{"formula": "Pb3Zn2S5", "sg": "No. 12", "xc": "r2SCAN", "volume [Å³ per atom]": 25.2}